DFT results

Compound, Case, Method, Remark, Charge state stable throughout the band gap of GaAs [e]
a Ga dangling bond (backed by two As and one O) with added Cl near the interface of Al2O3 on Ga-terminated GaAs(001), "0.7 Å into the GaAs from interface 1, the upper cation-terminated (001) face of GaAs against Al2O3", HISS, one site in one model; shallow levels aren't counted; a lower structure may be missing; the passivant also bonds to other atoms, 0.00